DFT results

According to HSE06 hybrid DFT, N on Si's site next to Sn on Si's site in diamond cubic Si (space group Fd-3m) (charge 0, spin 1/2, about C3v symmetry, nucleus: Si with 4 Si at 2.35 to 2.36 Å, 6.0 Å from the atom with the most spin, mean of 3 alike) has a spin-up minus spin-down electron count in the atom's Voronoi cell of 0.016 electrons, a s-projected spin magnetization within the atom's PAW sphere of 0.002 electrons and a net p-electron spin within the atom's projector augmented-wave sphere of 0.004 electrons.